At the PBEsol level, 2D NbOCl2 (monolayer, NbOI2 prototype) (ε_xx = ε_yy = +1%, uniform P → −P switching in a fixed cell) (remark: not checked against measurements) shows a switching barrier of 43.04 meV per 8-atom cell.